Simulation summary

Ti3SiC (Cmcm), (001) slab, top layer Ti, then C and, on the other side, top layer TiSi, then Ti by r²SCAN → average surface energy 2.46 J m⁻², azimuthally averaged mean surface stress (tensile > 0) 2.4 N/m